First-principles data

compound & symmetry & case & theory & remark & result \\
\hline
trigonal lithium metaniobate & - & substitutional Cd on the Nb site & G0W0@r²SCAN + r²SCAN relaxation energies & a charge may not be stable; the host's gap is unsure; the carriers probably lie mostly on the host's atoms; a doubtful quasiparticle; not converged with the cell's size; not checked against measurements & (+2/+1) CTL above the VBM 0.68 eV \\
gaseous InEtCl2 & - & name: dichloro(ethyl)indium & binary-encounter-Bethe (BEB) theory on G0W0 levels//ωB97X-D3(BJ) & not checked against measurements & ⟨σ_ion v⟩ for Maxwellian electrons at kT_e = 2 eV 3.5e-16 m³/s; ⟨σ_ion v⟩ for Maxwellian electrons at kT_e = 3 eV 3.2e-15 m³/s; ⟨σ_ion v⟩ for Maxwellian electrons at kT_e = 5 eV 2.2e-14 m³/s; ⟨σ_ion v⟩ for Maxwellian electrons at kT_e = 10 eV 1.2e-13 m³/s \\
single adatom of Al on a one-layer-thick WSe2 sheet & - & - & HSE06//r²SCAN+rVV10 & the same calculation in r2SCAN+rVV10 missed its lab check on barriers; the program warned about an electronic state & activation energy for adatom hopping along the easiest direction 0.133 eV \\
single F atom adsorbed on clean TaC(100) & - & - & transition-state theory on RPBE with r²SCAN+rVV10's prefactor & the same calculation in r2SCAN+rVV10 missed its lab check on barriers & single-path hopping rate in the most favorable direction at 25 °C 7e-08 s⁻¹; single-path hopping rate in the most favorable direction at 100 °C 0.00067 s⁻¹; single-path hopping rate in the most favorable direction at 250 °C 24 s⁻¹; single-path hopping rate in the most favorable direction at 400 °C 7900 s⁻¹ \\
ferroelectric orthorhombic hafnium(IV) oxide & - & substitutional Lu on the Hf site, charge 0, spin 1/2, about C1 symmetry, nucleus: O with 3 Hf at 2.12 to 2.24 Å and 1 O at 2.34 Å, with the most spin & HSE06 & a lower, rearranged state exists; the defect's images may have set the spin's place; the electron may be partly the host's own & ¹⁷O Fermi contact term -52.8 MHz; ¹⁷O anisotropic HFCC A_aniso (A∥ = A_iso + 2A_aniso) -82.9 MHz; e²qQ/h for ¹⁷O -8.01 MHz; nuclear quadrupole coupling asymmetry η 0.07; local spin population from Voronoi analysis 0.520 electrons; s-orbital spin population in the atom's PAW sphere 0.010 electrons \\
Al3Sc & Pm-3m & L12 structure, in compression along [100], other stresses relaxed & r2SCAN & - & smallest aluminum–scandium separation at maximum stress between atoms that were neighbours at zero strain 2.78 Å; d_max(Al–Sc) at peak stress over pairs that are neighbors at zero strain 2.99 Å; min. Al-Al distance at max. stress (neighbors defined at zero strain) 2.78 Å; length of the longest original Al–Al bond at the stress maximum 2.99 Å \\
wurtzite cadmium(II) selenide & #186 & substitutional Rh on the Cd site & HSE06 & - & most positive thermodynamically stable charge state 1 e; lowest stable net charge 0.00 e \\
KNbO3 perovskite & - & monodomain epitaxial (111) film, misfit strain 0%, R3m symmetry, a ≤ b ≤ c in pseudocubic notation, at 0 K and constant strain & LDA & the same calculation in r2SCAN+rVV10 missed its lab check; functionals give different space groups; the cell is polar, so this may be a frozen ferroelectric's response & smallest principal component of the static permittivity tensor 51.9; principal static dielectric constant ε2 (ε1 ≤ ε2 ≤ ε3) 88.1; largest principal component of the total (electronic + ionic) static dielectric tensor 98.7 \\
reaction Ni(EtCp)2* + H* → Ni(EtCp)* + EtCpH* on Al-terminated Ni2Al3(10-11) & - & EtCpH: 1-ethylcyclopentadiene & RPBE//rev-vdW-DF2 & the path may rise further; only an estimate, as no saddle converged & activation energy relative to the separately adsorbed reactants 1.18 eV \\
wolfram & #229 & As randomly substituted for W, defect-to-lattice-site ratio 3.0:100, frozen ions, orientationally averaged & r²SCAN + Kubo-Greenwood on PBEsol geometries & spin-orbit coupling, which is left out, would probably raise it & residual resistivity ρ0 33.1 uOhm cm; concentration-normalised residual resistivity of the defects 11 μΩ cm per % of sites \\
moly disilicide & #139 & V impurity, chemical potentials bounded by the elemental phases or spontaneous vacancy formation, competing compounds not considered & PBEsol on r²SCAN geometries & the same calculation in r2SCAN missed its lab check; may not be converged with the cell's size; this route is in doubt & equilibrium activation energy for diffusion by the Mo vacancy mechanism, relative to its most stable site (Mo-rich limit) 10.04 eV; activation energy for Mo-vacancy-mediated diffusion at equilibrium under Si-rich conditions, referenced to the most stable site 8.23 eV \\
amorphous In-Zn oxide (In:Zn = 5:1) & - & In atom (bonded to 4 O and 1 H; to 5 O without the defect; 1.99 Å from the defect) at an O vacancy with one H 3.7 Å away (charge -1; as H on metal; the missing O was bonded to 3 In; the metals nearest to the vacant site are In at 1.9 Å, In at 2.0 Å, In at 2.4 Å, In at 2.7 Å and Zn at 4.0 Å) & r2SCAN & such values missed their lab check, which had only other elements; a learned potential made the glass; the structure isn't a minimum in HSE06; it may ionize in a larger cell; metals trap two of the electrons, and in HSE06 such forms are almost never as stable as charge +1 & QCC C_Q for In-115 188 MHz; asymmetry parameter of the nuclear quadrupole interaction 0.89 \\
In-Ga-Zn oxide (amorphous, 10:1:1 metal atomic ratio) & - & H atom (of a hydroxyl; nearest O at 0.979 and 1.93 Å; its O has Zn at 2.00 Å (which has 5 O), In at 2.26 Å (6 O), In at 2.33 Å (6 O)) at an O vacancy holding two H (charge +2; as one H on metal and a hydroxyl; the missing O was bonded to 3 In and 1 Ga; nearest metals Ga at 1.8 Å, In at 2.2 Å, In at 2.5 Å, In at 2.8 Å and In at 3.6 Å) & LAK on r²SCAN geometries & such values missed their lab check, which had only other elements; a learned potential made the glass; includes a lasting rearrangement of the glass & C_Q(²H) 0.251 MHz; asymmetry parameter of the nuclear quadrupole interaction 0.04 \\
rutile TiO2 & P42/mnm & interstitial H, net spin 0 μB at charge +1 and 1 μB at charge 0 & DD-r²SCAN + one-dimensional multiphonon theory with HSE06 coupling & depends on the cell's size; from an extrapolated curve; other routes probably dominate; such values missed their lab check badly, and real capture can be far faster & direct multiphonon electron capture cross-section at 300 K, charge state +1 8.1e-17 cm² \\
hexagonal La2O3(0001) hydroxylated to 10.0 OH groups per nm² & - & band of the bend of OH bonded to three La (the 4th highest in wavenumber of 4 such; one mode per cell) at the reacting site before the step O-H* + HfCl4 → O-HfCl3* + HCl, simulation cell of 1.2 nm² & rev-vdW-DF2 & not checked against measurements; one of several forms of this termination & integrated IR absorption intensity per cell, polarised along the surface normal 1.7 km/mol \\
MeOH adsorbed on GaN(0001), with three F for every four top Ga atoms & - & coverage 0.95 per nm², intact & r²SCAN+rVV10 & the slab has an unscreened polarization field; a bond of the surface opens & adsorption-induced deformation energy of the surface 0.74 eV; adsorbate preparation energy 0.11 eV; interaction term of the adsorption energy, with adsorbate and surface in their deformed geometries -2.83 eV; dispersion component of the adsorption energy from the nonlocal correlation functional -0.18 eV; ΔZPE_ads 0.09 eV; highest harmonic vibrational frequency of the adsorbate 3202 cm-1 \\